First-principles data

GGA-PBEsol predicts that a neutral Zn-on-Pt antisite (4-fold site) in Ba2Pt3PdZn4 [P-4m2] (30-atom cell) has an electronic density of states near the Fermi level (within about 0.4 eV) of 0.370 states/eV per atom.